Relaxed structures from a DFT study of these cases:
- Ti on Si's site with added H near the interface of Si4O5N2 on Si(001)
- Ti on Si's site near the interface of Si4O5N2 on Si(001)

They can include metastable forms and reference structures, such as a clean host or a free molecule. Learned potentials proposed many of the starting structures, and made any amorphous part.

A periodic cell (H6N22O54Si153Ti), relaxed in HSE06:
236
Lattice="11.5491 0 0 0 11.5491 0 -0.5436 -0.5228 28.8671" pbc="T T T"
O 10.908 7.288 0.163
O 3.285 11.328 0.331
O 0.379 11.361 0.319
Si 10.287 11.425 0.512
Si 9.293 3.837 0.575
O 5.131 6.035 0.608
Si 4.925 11.251 0.624
Si 2.189 3.568 0.665
Si 4.556 7.544 0.672
Si 5.177 3.293 0.834
Si 9.466 7.451 0.999
Si 2.256 7.594 1.036
Si 1.831 11.36 1.13
Si 9.549 1.793 1.826
O 5.531 8.08 1.86
Si 5.45 5.246 2.047
Si 1.78 5.531 2.039
Si 9.538 9.585 1.964
Si 5.461 1.46 2.135
Si 1.825 1.837 2.241
Si 9.364 5.521 2.227
Si 5.51 9.672 2.295
Si 1.798 9.434 2.39
Si 7.56 1.727 3.259
Si 11.336 1.871 3.421
Si 7.372 5.616 3.415
Si 11.382 5.567 3.436
Si 7.597 9.664 3.387
Si 3.631 5.571 3.518
Si 11.316 9.468 3.522
Si 3.681 1.732 3.639
Si 3.667 9.58 3.75
Si 7.463 3.657 4.723
Si 7.472 7.623 4.699
Si 7.556 -0.054 4.816
Si 11.336 -0.087 4.791
Si 11.328 7.51 4.816
Si 3.674 3.695 4.921
Si 11.345 3.715 4.87
Si 3.674 7.525 4.88
Si 3.616 -0.088 5.062
Si 9.374 7.551 6.133
Si 5.635 -0.109 6.225
Si 9.444 -0.087 6.194
Si 1.718 3.696 6.237
Si 5.62 3.685 6.215
Si 9.365 3.715 6.156
Si 1.708 7.548 6.187
Si 5.618 7.571 6.186
Si 1.639 -0.099 6.259
Si 5.621 5.64 7.549
Si 9.362 5.646 7.527
Si 1.678 9.488 7.534
Si 9.401 9.498 7.508
Si 1.69 1.798 7.616
Si 5.598 1.784 7.594
Si 9.401 1.815 7.568
Si 1.712 5.643 7.575
Si 5.589 9.497 7.554
Si 3.652 1.775 8.917
Si 11.314 1.813 8.939
Si 11.299 5.638 8.89
Si 3.671 5.654 8.906
Si 3.618 9.513 8.869
Si 7.501 9.512 8.922
Si 11.317 9.505 8.888
Si 7.493 1.774 8.963
Si 7.492 5.667 8.962
Si 3.63 7.612 10.249
Si 11.294 7.585 10.223
Si 3.635 -0.144 10.276
Si 7.46 -0.148 10.348
Si 11.31 -0.126 10.274
Si 3.667 3.703 10.252
Si 7.503 3.712 10.276
Si 11.342 3.725 10.284
Si 7.454 7.62 10.31
Si 1.702 -0.115 11.618
Si 1.748 3.701 11.616
Si 5.581 3.737 11.621
Si 9.418 3.659 11.625
Si 1.667 7.54 11.567
Si 9.409 7.616 11.621
Si 5.501 -0.169 11.713
Si 9.415 -0.151 11.677
Si 5.507 7.753 11.669
Si 9.454 5.631 12.849
Si 5.513 5.751 12.844
Si 1.704 9.47 12.894
Si 1.729 1.792 13.02
Si 5.566 1.804 12.987
Si 1.731 5.628 12.953
Si 9.438 1.76 13.053
Si 9.363 9.497 13.072
Si 5.357 9.579 13.269
Si 7.489 5.789 14.052
Si -0.226 5.458 14.247
Si 3.673 5.788 14.299
Si -0.193 9.421 14.341
Si -0.169 1.723 14.428
Si 7.476 1.73 14.371
Si 3.668 1.995 14.362
Si 7.449 9.631 14.507
Ti 3.207 9.562 14.898
Si 7.339 3.856 15.284
Si -0.1 7.38 15.529
Si 7.53 7.559 15.6
Si 3.605 3.922 15.707
Si -0.141 -0.238 15.772
Si 3.85 0.232 15.825
Si -0.273 3.617 15.82
Si 7.639 -0.017 16.038
Si 3.78 7.415 16.034
Si 9.071 3.867 16.755
Si 5.646 4.422 16.798
Si 9.501 7.086 16.768
H 2.204 9.671 16.781
Si 1.883 11.192 16.948
Si 1.687 4.34 17.046
Si 5.84 6.746 16.992
Si 1.688 6.813 16.962
Si 5.628 0.013 17.336
Si 9.714 -0.055 17.45
N 9.313 5.434 17.413
O 8.321 2.78 17.804
O 5.354 10.133 18.162
O 6.031 3.925 18.35
O 1.366 7.743 18.284
N 9.785 7.634 18.405
O 9.503 10.226 18.439
O 10.258 1.104 18.508
N 5.715 1.333 18.499
O 2.011 3.615 18.493
O 6.324 6.942 18.545
Si 6.931 2.608 18.645
Si 9.726 6.014 18.948
Si 1.889 -0.101 19.337
Si 9.416 8.937 19.412
O 11.155 5.454 19.466
O 3.442 8.652 19.532
Si 4.453 9.927 19.521
N 3.592 -0.116 19.615
Si 1.842 8.33 19.701
Si 4.573 1.303 19.821
N 1.081 1.433 19.864
Si 7.183 7.063 19.911
Si 10.9 1.288 20.002
Si 1.95 2.998 19.992
N 7.834 8.672 20.013
N 8.524 5.928 20.137
N 1.228 9.956 20.055
O 7.432 2.341 20.151
N 3.497 2.498 20.576
O 1.406 7.072 20.719
O 10.409 9.013 20.745
O 7.57 -0.302 20.828
Si 0.473 5.682 20.821
O 5.441 9.694 20.773
O 10.648 -0.034 20.879
O 10.202 2.457 20.892
O 1.34 4.257 20.922
H 6.189 6.854 20.966
Si 7.037 9.739 21.067
Si -0.064 10.172 21.174
Si 7.07 1.187 21.257
N 5.388 1.159 21.375
Si 9.047 5.634 21.74
N 10.781 5.859 22.038
H 2.925 0.501 22.095
Si 3.891 1.602 22.089
O 8.68 4.133 22.205
Si 9.299 2.648 22.255
O 8.038 1.639 22.467
O 8.111 6.669 22.568
O 7.315 9.245 22.596
O 0.562 10.368 22.666
Si 7.23 7.795 23.316
O 5.643 7.414 23.372
O 10.211 2.429 23.561
O 3.946 2.045 23.655
Si 10.969 6.158 23.729
H 1.254 4.716 23.754
O 10.803 7.739 24.084
Si 1.018 10.881 24.165
N 0.862 5.453 24.323
O 3.233 8.071 24.344
O 2.518 -0.063 24.372
H 7.084 4.363 24.355
O 9.647 5.534 24.454
O 0.059 0.534 24.636
Si 4.715 7.5 24.695
Si 3.585 1.04 24.924
Si 10.497 1.654 24.947
N 7.829 7.743 24.919
N 0.887 9.472 25.122
N 7.117 4.946 25.177
Si 8.387 6.085 25.316
O 4.914 0.265 25.425
O 4.615 6.018 25.379
Si 10.912 8.748 25.355
Si 2.202 8.486 25.546
O 9.79 9.901 25.46
O 9.214 0.907 25.594
N 5.376 8.612 25.829
O 11 2.767 25.991
Si 1.346 5.54 25.976
Si 7.057 8.828 26.036
N 7.269 10.55 26.033
O 3.041 1.953 26.141
Si 5.743 5.138 26.177
O 1.811 7.066 26.222
Si 8.899 11.012 26.254
O 2.475 4.464 26.397
Si 5.923 -0.087 26.662
O 10.899 7.905 26.726
O 2.96 9.364 26.655
N 5.098 3.672 26.805
N 8.875 6.162 26.939
Si 3.403 3.289 27.022
N -0.001 5.246 27.013
Si 4.451 9.093 27.181
O 6.467 1.292 27.314
Si -0.406 3.608 27.356
O 6.303 6.026 27.425
Si 10.462 6.507 27.43
O 7.454 8.377 27.548
O 9.216 11.024 27.846
Si 6.066 2.747 27.942
Si 7.633 6.796 27.943
N 5.087 10.534 27.887
O 0.707 2.837 28.222
O 4.367 7.894 28.24
O 9.872 3.589 28.318
O 7.419 3.426 28.498
H 1.198 7.304 28.545
N 3.178 2.998 28.734

A periodic cell (H6N22O54Si153Ti, charge -1, net moment 1 μB), relaxed in HSE06:
236
Lattice="11.5491 0 0 0 11.5491 0 -0.5436 -0.5228 28.8671" pbc="T T T"
O 10.908 7.289 0.158
O 3.286 11.329 0.326
O 0.38 11.362 0.315
Si 10.289 11.425 0.512
Si 9.294 3.837 0.574
O 5.132 6.037 0.605
Si 4.926 11.253 0.624
Si 2.191 3.571 0.663
Si 4.559 7.546 0.67
Si 5.179 3.296 0.834
Si 9.466 7.453 0.997
Si 2.26 7.597 1.035
Si 1.833 11.362 1.127
Si 9.552 1.793 1.825
O 5.537 8.084 1.852
Si 5.452 5.249 2.047
Si 1.784 5.534 2.036
Si 9.541 9.586 1.965
Si 5.464 1.462 2.132
Si 1.829 1.838 2.238
Si 9.366 5.522 2.224
Si 5.513 9.675 2.295
Si 1.802 9.438 2.389
Si 7.562 1.729 3.26
Si 11.342 1.872 3.419
Si 7.375 5.618 3.414
Si 11.387 5.571 3.431
Si 7.6 9.666 3.389
Si 3.633 5.573 3.517
Si 11.321 9.47 3.522
Si 3.684 1.734 3.637
Si 3.671 9.582 3.749
Si 7.467 3.659 4.723
Si 7.477 7.625 4.701
Si 7.561 -0.051 4.819
Si 11.343 -0.085 4.791
Si 11.335 7.512 4.814
Si 3.679 3.697 4.92
Si 11.355 3.718 4.863
Si 3.679 7.527 4.88
Si 3.621 -0.086 5.062
Si 9.378 3.719 6.146
Si 9.382 7.553 6.131
Si 5.639 -0.106 6.228
Si 9.452 -0.083 6.194
Si 1.723 3.698 6.238
Si 5.624 3.687 6.215
Si 1.713 7.55 6.189
Si 5.622 7.573 6.187
Si 1.645 -0.097 6.262
Si 9.376 5.645 7.521
Si 1.685 9.489 7.539
Si 9.413 9.501 7.505
Si 1.697 1.802 7.618
Si 5.603 1.788 7.597
Si 9.418 1.826 7.562
Si 1.719 5.644 7.577
Si 5.624 5.642 7.55
Si 5.594 9.498 7.556
Si 3.656 1.776 8.924
Si 11.323 1.814 8.946
Si 11.307 5.642 8.894
Si 3.675 5.66 8.913
Si 7.506 5.663 8.949
Si 3.625 9.515 8.875
Si 7.513 9.514 8.915
Si 11.324 9.505 8.894
Si 7.51 1.788 8.95
Si 11.311 7.586 10.233
Si 3.638 -0.143 10.284
Si 7.486 -0.132 10.323
Si 11.33 -0.126 10.284
Si 3.669 3.707 10.258
Si 7.504 3.719 10.277
Si 11.35 3.729 10.288
Si 3.633 7.616 10.26
Si 7.474 7.611 10.291
Si 1.711 -0.139 11.642
Si 1.752 3.709 11.629
Si 5.583 3.748 11.631
Si 9.421 3.66 11.624
Si 1.672 7.575 11.593
Si 9.417 7.615 11.621
Si 5.538 7.75 11.645
Si 5.538 -0.152 11.676
Si 9.425 -0.161 11.675
Si 9.456 5.629 12.854
Si 5.506 5.766 12.855
Si 1.731 1.788 13.02
Si 5.565 1.804 12.983
Si 9.439 1.754 13.044
Si 1.74 5.645 12.96
Si 1.721 9.475 12.966
Si 9.373 9.488 13.082
Si 5.432 9.592 13.194
Si 7.487 5.785 14.056
Si -0.224 5.454 14.251
Si 3.67 5.837 14.327
Si -0.197 9.411 14.337
Si -0.175 1.71 14.422
Si 7.477 1.723 14.365
Si 3.666 2.016 14.361
Si 7.463 9.627 14.489
Ti 3.406 9.59 14.88
Si 7.331 3.846 15.283
Si -0.106 7.372 15.538
Si 7.504 7.557 15.603
Si 3.591 3.944 15.69
Si -0.144 -0.247 15.767
Si -0.281 3.598 15.815
Si 3.821 0.315 15.877
Si 7.629 -0.022 16.035
Si 3.732 7.433 16.096
Si 9.064 3.856 16.754
Si 5.635 4.412 16.793
Si 9.486 7.078 16.757
H 2.229 9.676 16.765
Si 1.878 11.184 16.932
Si 1.667 4.325 17.047
Si 5.803 6.735 16.992
Si 1.667 6.778 16.985
Si 5.608 0.034 17.325
Si 9.709 -0.057 17.435
N 9.303 5.424 17.413
O 8.318 2.78 17.82
O 5.338 10.142 18.147
O 6.02 3.916 18.35
O 1.332 7.715 18.306
N 9.772 7.627 18.401
O 9.504 10.223 18.434
O 10.246 1.097 18.509
N 5.731 1.322 18.53
O 2.006 3.596 18.494
O 6.321 6.927 18.543
Si 6.927 2.609 18.657
Si 9.72 6.009 18.941
Si 1.875 -0.113 19.308
Si 9.412 8.934 19.401
O 11.145 5.449 19.471
O 3.431 8.646 19.524
Si 4.44 9.926 19.503
N 3.579 -0.12 19.621
Si 1.832 8.322 19.703
Si 4.568 1.292 19.825
N 1.071 1.425 19.871
Si 7.179 7.062 19.9
Si 10.893 1.28 19.997
Si 1.941 2.984 19.99
N 7.829 8.671 20.006
N 8.519 5.927 20.138
N 1.223 9.945 20.063
O 7.423 2.36 20.174
N 3.489 2.491 20.582
O 1.406 7.063 20.737
O 10.398 9.008 20.744
O 7.561 -0.301 20.831
Si 0.472 5.676 20.818
O 5.433 9.689 20.757
O 10.64 -0.04 20.883
O 10.192 2.448 20.893
O 1.334 4.249 20.924
H 6.195 6.858 20.968
Si 7.026 9.738 21.052
Si -0.071 10.166 21.168
Si 7.058 1.188 21.26
N 5.378 1.151 21.389
Si 9.043 5.628 21.734
N 10.777 5.852 22.039
H 2.912 0.497 22.105
Si 3.878 1.598 22.087
O 8.677 4.13 22.212
Si 9.29 2.641 22.25
O 8.029 1.633 22.475
O 8.112 6.658 22.579
O 7.303 9.239 22.585
O 0.547 10.364 22.671
Si 7.226 7.792 23.305
O 5.639 7.407 23.371
O 10.204 2.424 23.56
O 3.932 2.047 23.657
H 1.28 4.745 23.737
Si 10.966 6.154 23.724
O 10.797 7.737 24.081
Si 1.012 10.878 24.16
H 7.083 4.367 24.349
N 0.86 5.454 24.322
O 3.23 8.069 24.344
O 2.511 -0.068 24.379
O 9.652 5.531 24.465
O 0.056 0.532 24.642
Si 4.712 7.499 24.693
Si 3.578 1.039 24.922
Si 10.493 1.653 24.943
N 7.824 7.745 24.914
N 0.883 9.47 25.122
N 7.116 4.947 25.175
Si 8.385 6.089 25.311
Si 10.909 8.746 25.35
O 4.909 0.266 25.424
O 4.613 6.019 25.381
Si 2.198 8.485 25.546
O 9.787 9.899 25.46
O 9.212 0.906 25.598
N 5.373 8.613 25.825
O 10.997 2.765 25.99
Si 1.345 5.54 25.973
Si 7.054 8.829 26.029
N 7.267 10.551 26.03
O 3.04 1.95 26.144
Si 5.743 5.139 26.175
O 1.813 7.064 26.225
Si 8.897 11.01 26.253
O 2.475 4.464 26.395
Si 5.92 -0.087 26.659
O 10.898 7.903 26.723
O 2.958 9.364 26.654
N 5.098 3.673 26.803
N 8.872 6.165 26.936
Si 3.403 3.289 27.021
N -0.002 5.245 27.01
Si 4.45 9.094 27.178
O 6.465 1.292 27.311
Si -0.406 3.607 27.354
O 6.303 6.026 27.424
Si 10.459 6.506 27.425
O 7.45 8.379 27.544
O 9.214 11.02 27.846
Si 6.066 2.747 27.94
Si 7.632 6.799 27.941
N 5.086 10.534 27.884
O 0.71 2.839 28.218
O 4.367 7.892 28.235
O 9.874 3.59 28.317
O 7.423 3.424 28.492
H 1.201 7.306 28.544
N 3.181 3 28.733

A periodic cell (H6N22O54Si153Ti, charge -1, net moment 1 μB), relaxed in HSE06:
236
Lattice="11.5491 0 0 0 11.5491 0 -0.5436 -0.5228 28.8671" pbc="T T T"
O 10.914 7.285 0.16
O 3.295 11.315 0.324
O 0.388 11.351 0.31
Si 10.296 11.417 0.512
Si 9.299 3.831 0.568
O 5.139 6.031 0.598
Si 4.934 11.247 0.623
Si 2.196 3.566 0.66
Si 4.565 7.54 0.665
Si 5.183 3.291 0.829
Si 9.472 7.447 0.998
Si 2.268 7.589 1.03
Si 1.841 11.351 1.122
Si 9.561 1.786 1.817
O 5.549 8.076 1.845
Si 5.461 5.243 2.039
Si 1.794 5.527 2.03
Si 9.551 9.577 1.965
Si 5.473 1.456 2.125
Si 1.84 1.828 2.228
Si 9.375 5.513 2.219
Si 5.525 9.665 2.291
Si 1.812 9.427 2.385
Si 7.573 1.716 3.25
Si 11.355 1.858 3.406
Si 7.384 5.606 3.406
Si 11.399 5.56 3.421
Si 7.61 9.653 3.386
Si 3.644 5.563 3.51
Si 11.333 9.457 3.518
Si 3.694 1.722 3.63
Si 3.683 9.569 3.743
Si 7.481 3.646 4.709
Si 7.49 7.61 4.695
Si 7.574 -0.063 4.811
Si 11.377 3.703 4.843
Si 11.349 7.497 4.808
Si 11.358 11.452 4.781
Si 3.694 3.685 4.909
Si 3.692 7.514 4.875
Si 3.635 11.45 5.055
Si 9.401 3.7 6.116
Si 9.398 7.533 6.123
Si 9.469 -0.098 6.183
Si 1.739 3.682 6.225
Si 5.64 3.671 6.203
Si 1.727 7.533 6.183
Si 5.636 7.556 6.18
Si 5.653 11.429 6.219
Si 1.659 -0.111 6.254
Si 9.442 1.819 7.537
Si 5.643 5.622 7.54
Si 9.405 5.611 7.498
Si 1.7 9.474 7.529
Si 5.612 9.483 7.545
Si 9.434 9.483 7.491
Si 1.714 1.788 7.607
Si 5.62 1.774 7.587
Si 1.736 5.623 7.567
Si 3.672 1.762 8.913
Si 7.54 1.782 8.922
Si 11.338 1.802 8.931
Si 3.692 5.632 8.902
Si 7.539 5.62 8.92
Si 11.326 5.614 8.885
Si 3.642 9.498 8.861
Si 7.536 9.494 8.898
Si 11.341 9.487 8.886
Si 3.651 7.591 10.236
Si 7.537 7.566 10.242
Si 11.334 7.56 10.217
Si 3.652 -0.159 10.267
Si 7.531 -0.134 10.284
Si 11.343 -0.136 10.266
Si -0.181 3.705 10.289
Si 3.679 3.684 10.259
Si 7.512 3.694 10.275
Si 1.72 -0.147 11.623
Si 5.584 -0.134 11.615
Si 9.431 3.647 11.614
Si 1.767 3.674 11.642
Si 5.587 3.709 11.64
Si 1.693 7.542 11.577
Si 9.45 7.603 11.619
Si 5.6 7.663 11.56
Si 9.447 -0.166 11.671
Si 9.47 5.615 12.845
Si 5.515 5.731 12.856
Si 1.72 9.458 12.923
Si 1.745 1.753 13.045
Si 5.556 1.766 13.005
Si 9.442 1.75 13.039
Si 1.75 5.617 12.96
Si 5.66 9.538 13.003
Si 9.436 9.485 13.087
Si 7.501 5.769 14.046
Si -0.218 5.434 14.25
Si 3.675 5.781 14.342
Si -0.187 1.69 14.426
Si 7.481 1.712 14.364
Si 3.67 1.863 14.435
Si -0.14 9.399 14.366
Ti 3.668 9.432 14.549
Si 7.531 9.617 14.5
Si 7.337 3.838 15.282
Si -0.106 7.353 15.537
Si 7.507 7.537 15.595
Si 3.596 3.867 15.72
Si -0.161 -0.26 15.796
Si -0.269 3.591 15.825
Si 3.747 0.031 15.888
Si 7.608 -0.016 16.05
Si 3.73 7.441 16.087
Si 9.07 3.852 16.755
Si 5.638 4.407 16.793
Si 9.482 7.073 16.761
Si 1.733 0.266 17.037
Si 5.796 6.732 16.988
Si 1.664 6.808 16.99
H 1.513 1.748 17.074
Si 1.675 4.343 17.077
Si 5.568 0.015 17.337
N 9.303 5.421 17.419
Si 9.69 -0.044 17.456
O 8.313 2.765 17.808
O 5.364 10.152 18.224
O 1.335 7.795 18.279
O 6.038 3.934 18.352
N 9.751 7.634 18.404
O 9.469 10.235 18.449
O 10.257 1.1 18.533
N 5.688 1.347 18.503
O 6.321 6.931 18.535
Si 6.918 2.605 18.644
O 1.985 3.683 18.561
Si 9.708 6.015 18.947
Si 1.849 -0.038 19.363
Si 9.387 8.941 19.408
O 11.14 5.469 19.478
N 3.561 -0.09 19.644
O 3.413 8.681 19.556
Si 4.427 9.955 19.551
Si 1.81 8.373 19.698
Si 4.55 1.326 19.825
Si 7.162 7.062 19.903
Si 10.872 1.312 20.036
N 1.046 1.49 19.984
Si 1.924 3.037 20.045
N 7.807 8.673 20.023
N 8.507 5.931 20.142
N 1.197 9.995 20.056
O 7.417 2.341 20.155
N 3.484 2.528 20.599
O 1.374 7.113 20.722
O 10.383 9.025 20.743
O 7.549 -0.297 20.844
Si 0.457 5.717 20.829
O 5.409 9.703 20.814
O 10.609 -0.014 20.914
O 10.146 2.48 20.905
O 1.331 4.307 20.98
H 6.173 6.847 20.963
Si 7.01 9.744 21.073
Si -0.095 10.191 21.171
Si 7.045 1.193 21.261
N 5.368 1.171 21.383
Si 9.029 5.644 21.741
N 10.759 5.877 22.044
H 2.903 0.523 22.112
Si 3.874 1.618 22.093
O 8.651 4.153 22.235
Si 9.258 2.662 22.268
O 7.997 1.655 22.484
O 8.102 6.678 22.58
O 7.303 9.255 22.606
O 0.539 10.365 22.67
Si 7.222 7.804 23.317
O 5.636 7.414 23.375
O 10.178 2.433 23.57
O 3.937 2.056 23.666
H 1.292 4.777 23.719
Si 10.959 6.164 23.728
O 10.791 7.745 24.088
Si 1.006 10.883 24.157
H 7.081 4.376 24.347
N 0.855 5.461 24.319
O 3.227 8.074 24.345
O 2.506 -0.061 24.377
O 9.648 5.538 24.47
O 0.047 0.538 24.632
Si 4.709 7.504 24.695
Si 3.576 1.041 24.922
Si 10.486 1.657 24.945
N 7.822 7.748 24.923
N 0.881 9.477 25.124
N 7.114 4.951 25.176
Si 8.382 6.093 25.317
O 4.905 0.263 25.424
O 4.611 6.024 25.384
Si 10.909 8.753 25.356
Si 2.196 8.49 25.546
O 9.786 9.904 25.462
O 9.211 0.912 25.61
N 5.372 8.617 25.827
O 11.005 2.767 25.987
Si 1.346 5.543 25.968
Si 7.052 8.831 26.037
N 7.266 10.552 26.033
O 3.039 1.95 26.147
Si 5.742 5.143 26.175
O 1.812 7.068 26.224
Si 8.896 11.012 26.257
O 2.475 4.466 26.392
Si 5.919 -0.086 26.657
O 10.898 7.91 26.729
O 2.955 9.368 26.655
N 5.098 3.675 26.8
N 8.873 6.168 26.939
Si 3.404 3.291 27.018
N -0.001 5.248 27.005
Si 4.447 9.097 27.179
O 6.465 1.294 27.305
Si -0.402 3.609 27.35
O 6.304 6.028 27.425
Si 10.461 6.509 27.425
O 7.447 8.381 27.552
O 9.215 11.014 27.849
Si 6.068 2.748 27.935
Si 7.632 6.8 27.945
N 5.089 10.534 27.883
O 0.712 2.842 28.217
O 4.366 7.893 28.233
O 9.875 3.587 28.309
O 7.424 3.421 28.491
H 1.21 7.298 28.539
N 3.184 2.998 28.73

A periodic cell (H6N22O54Si153Ti, charge -2), relaxed in HSE06:
236
Lattice="11.5491 0 0 0 11.5491 0 -0.5436 -0.5228 28.8671" pbc="T T T"
O 10.909 7.285 0.156
O 3.286 11.324 0.318
O 0.385 11.357 0.303
Si 10.293 11.422 0.515
Si 9.296 3.831 0.575
O 5.131 6.033 0.602
Si 4.926 11.25 0.627
Si 2.194 3.568 0.665
Si 4.558 7.542 0.669
Si 5.181 3.292 0.837
Si 9.468 7.45 1.001
Si 2.26 7.594 1.038
Si 1.834 11.359 1.124
Si 9.551 1.788 1.825
O 5.545 8.084 1.841
Si 5.453 5.246 2.048
Si 1.784 5.528 2.037
Si 9.542 9.584 1.967
Si 5.464 1.458 2.132
Si 1.829 1.834 2.236
Si 9.366 5.517 2.224
Si 5.516 9.672 2.295
Si 1.802 9.436 2.39
Si 7.563 1.726 3.258
Si 11.343 1.867 3.419
Si 7.375 5.613 3.416
Si 11.387 5.567 3.432
Si 7.601 9.662 3.391
Si 3.634 5.568 3.518
Si 11.322 9.468 3.526
Si 3.683 1.732 3.638
Si 3.672 9.577 3.748
Si 7.462 3.656 4.727
Si 7.477 7.62 4.705
Si 7.562 -0.053 4.82
Si 11.342 -0.087 4.795
Si 11.334 7.507 4.817
Si 3.675 3.694 4.924
Si 11.352 3.715 4.864
Si 3.676 7.524 4.883
Si 3.622 -0.09 5.063
Si 9.373 3.718 6.146
Si 9.382 7.55 6.133
Si 5.639 -0.106 6.232
Si 9.449 -0.083 6.199
Si 1.718 3.699 6.241
Si 5.619 3.689 6.22
Si 1.711 7.548 6.193
Si 5.619 7.572 6.188
Si 1.645 -0.1 6.265
Si 9.373 5.644 7.523
Si 1.683 9.487 7.545
Si 9.411 9.497 7.507
Si 1.693 1.8 7.622
Si 5.597 1.788 7.602
Si 9.411 1.826 7.567
Si 1.713 5.644 7.584
Si 5.615 5.642 7.552
Si 5.592 9.496 7.558
Si 3.651 1.774 8.93
Si 11.302 5.645 8.905
Si 3.669 5.662 8.921
Si 7.499 5.668 8.949
Si 3.625 9.514 8.879
Si 7.513 9.512 8.916
Si 11.32 9.505 8.899
Si 7.505 1.787 8.956
Si 11.318 1.812 8.951
Si 11.31 7.588 10.243
Si 3.633 -0.145 10.289
Si 7.479 -0.138 10.322
Si 11.324 -0.128 10.288
Si 3.665 3.707 10.263
Si 7.5 3.724 10.276
Si 11.348 3.728 10.293
Si 3.628 7.616 10.267
Si 7.465 7.612 10.299
Si 1.705 -0.142 11.646
Si 1.746 3.708 11.634
Si 9.416 3.662 11.623
Si 5.581 3.752 11.632
Si 1.672 7.592 11.605
Si 9.41 7.62 11.624
Si 5.53 -0.16 11.687
Si 9.415 -0.162 11.674
Si 5.529 7.759 11.657
Si 9.453 5.631 12.855
Si 5.501 5.768 12.858
Si 1.727 1.783 13.024
Si 5.561 1.807 12.979
Si 9.436 1.754 13.041
Si 1.734 5.651 12.959
Si 1.72 9.494 13
Si 9.356 9.494 13.089
Si 5.396 9.596 13.23
Si 7.482 5.789 14.058
Si -0.227 5.457 14.254
Si 3.662 5.836 14.328
Si -0.207 9.417 14.343
Si -0.181 1.711 14.423
Si 7.475 1.725 14.362
Si 3.666 2.018 14.354
Si 7.447 9.63 14.497
Ti 3.386 9.599 14.892
Si 7.324 3.848 15.283
Si -0.107 7.379 15.538
Si 7.494 7.56 15.604
Si 3.587 3.936 15.689
Si -0.134 -0.243 15.769
Si 3.848 0.307 15.847
Si -0.285 3.595 15.816
Si 7.638 -0.023 16.031
Si 3.731 7.452 16.074
Si 9.062 3.859 16.749
H 2.306 9.661 16.746
Si 5.627 4.418 16.792
Si 9.483 7.082 16.751
Si 1.906 11.179 16.891
Si 1.665 4.33 17.037
Si 5.792 6.743 16.992
Si 1.672 6.789 16.977
Si 5.618 0.039 17.317
Si 9.715 -0.051 17.428
N 9.298 5.427 17.412
O 8.317 2.787 17.824
O 5.349 10.149 18.152
O 1.331 7.721 18.305
O 6.015 3.921 18.352
N 9.771 7.629 18.401
O 9.511 10.23 18.436
O 10.238 1.102 18.515
N 5.735 1.324 18.531
O 2.008 3.614 18.495
O 6.317 6.928 18.548
Si 6.925 2.615 18.654
Si 9.719 6.012 18.935
Si 1.88 -0.118 19.277
Si 9.416 8.939 19.396
O 11.143 5.449 19.471
O 3.437 8.648 19.528
Si 4.444 9.929 19.499
N 3.581 -0.119 19.621
Si 1.835 8.324 19.697
Si 4.568 1.292 19.818
N 1.075 1.426 19.854
Si 7.182 7.066 19.896
Si 10.9 1.282 19.992
Si 1.942 2.985 19.98
N 7.834 8.675 20.006
N 8.521 5.93 20.138
N 1.228 9.946 20.059
O 7.422 2.367 20.174
N 3.49 2.493 20.579
O 1.411 7.062 20.735
O 10.4 9.013 20.744
O 7.563 -0.297 20.834
Si 0.475 5.676 20.813
O 5.434 9.691 20.759
O 10.65 -0.033 20.888
O 10.2 2.45 20.894
O 1.334 4.247 20.925
H 6.206 6.866 20.973
Si 7.028 9.741 21.049
Si -0.063 10.168 21.161
Si 7.057 1.193 21.255
N 5.378 1.152 21.387
Si 9.047 5.629 21.729
N 10.78 5.853 22.038
H 2.908 0.499 22.103
Si 3.876 1.597 22.08
Si 9.293 2.64 22.246
O 8.683 4.131 22.213
O 8.03 1.637 22.472
O 8.118 6.656 22.584
O 7.303 9.239 22.584
O 0.551 10.36 22.669
Si 7.229 7.791 23.302
O 5.641 7.404 23.371
O 10.203 2.421 23.56
O 3.932 2.045 23.653
H 1.299 4.763 23.727
Si 10.968 6.153 23.721
O 10.798 7.736 24.079
Si 1.014 10.875 24.156
H 7.086 4.369 24.346
N 0.862 5.453 24.321
O 3.232 8.064 24.343
O 2.513 -0.069 24.378
O 9.657 5.531 24.468
O 0.057 0.529 24.639
Si 4.715 7.497 24.693
Si 3.581 1.039 24.917
Si 10.495 1.65 24.942
N 7.826 7.744 24.912
N 0.885 9.467 25.12
N 7.119 4.946 25.173
Si 8.388 6.089 25.31
Si 10.911 8.744 25.349
O 4.911 0.264 25.421
O 4.616 6.016 25.38
Si 2.2 8.482 25.544
O 9.789 9.896 25.459
O 9.215 0.903 25.597
N 5.374 8.612 25.824
O 11.001 2.761 25.988
Si 1.347 5.537 25.972
Si 7.055 8.827 26.028
N 7.268 10.549 26.029
O 3.043 1.95 26.14
Si 5.747 5.136 26.175
O 1.816 7.062 26.224
Si 8.899 11.007 26.256
O 2.478 4.462 26.392
O 2.96 9.364 26.648
Si 5.92 -0.09 26.658
O 10.901 7.9 26.72
N 5.101 3.67 26.801
N 8.874 6.165 26.934
Si 3.406 3.287 27.022
N -0.001 5.242 27.006
Si 4.45 9.091 27.179
O 6.465 1.29 27.307
Si -0.403 3.603 27.353
O 6.307 6.025 27.422
Si 10.461 6.504 27.425
O 7.451 8.377 27.541
O 9.216 11.016 27.846
Si 6.067 2.744 27.943
Si 7.635 6.797 27.944
N 5.087 10.531 27.882
O 0.717 2.84 28.213
O 4.362 7.884 28.227
O 9.875 3.584 28.313
O 7.428 3.42 28.484
H 1.204 7.305 28.546
N 3.184 2.997 28.73
